{"compound": "SrCa11", "space_group": "P4/mmm", "system": "Ba replacing Ca (site 3 of 5), 1 of 22 replaced", "method": "mBEEF", "remark": "doubtful: it includes the strain energy of another functional's geometry", "substitution energy [eV]": 0.22}
{"compound": "Hf3Ge2", "space_group": "P4/mbm", "system": "Pt replacing Ge, 1 of 12 replaced", "method": "optB88-vdW", "remark": "doubtful: it includes the strain energy of another functional's geometry", "substitution energy [eV]": -0.35}
{"compound": "RuAsSe", "space_group": "P21", "system": "Bi replacing As (site 1 of 2), 1 of 12 replaced", "method": "DFT (PBEsol)", "substitution energy [eV]": 1.43}
{"compound": "MgHfPd2", "space_group": "P63/mmc", "system": "Au replacing Pd, 1 of 16 replaced", "method": "PET-MAD-S 1.6 (machine-learned potential)", "substitution energy [eV]": 0.14}
{"compound": "PbSnS2", "space_group": "R-3m", "system": "Al substituting for Sn, 1 in 7", "method": "optB88-vdW", "substitution energy [eV]": -0.42}
{"compound": "RhNi3Al4", "space_group": "P4/mmm", "system": "Pt replacing Rh, 1 of 4 replaced", "method": "hybrid DFT (HSE06)", "remark": "doubtful: it includes the strain energy of another functional's geometry", "substitution energy [eV]": 0.49}
{"compound": "MgHf2C", "space_group": "R-3m", "system": "B replacing C, 1 of 13 replaced", "method": "hybrid DFT (HSE06)", "remark": "doubtful", "substitution energy [eV]": 0.93}
{"compound": "Mg3Zn5Se4Te4", "space_group": "Pm", "system": "I replacing Te (site 3 of 4), 1 of 8 replaced", "method": "DFT (r2SCAN)", "substitution energy [eV]": 1.29}
{"compound": "Mg3Si2", "space_group": "P4/mbm", "system": "Ge replacing Si, 1 of 16 replaced", "method": "DFT (r2SCAN)", "substitution energy [eV]": -0.25}
{"compound": "tetradymite (Bi2Te2S)", "system": "Si replacing Bi, 1 of 14 replaced", "method": "DFT (LDA)", "remark": "doubtful: it includes the strain energy of another functional's geometry", "substitution energy [eV]": 1.46}
{"compound": "MgZn3Se3Te", "space_group": "P3m1", "system": "Bi replacing Te, 1 of 4 replaced", "method": "PET-OMat-S (machine-learned potential)", "substitution energy [eV]": 1.89}
{"compound": "MgTiTa", "space_group": "P4/nmm", "system": "Sc replacing Ta, 1 of 8 replaced", "method": "MS1", "remark": "doubtful: it includes the strain energy of another functional's geometry", "substitution energy [eV]": 0.70}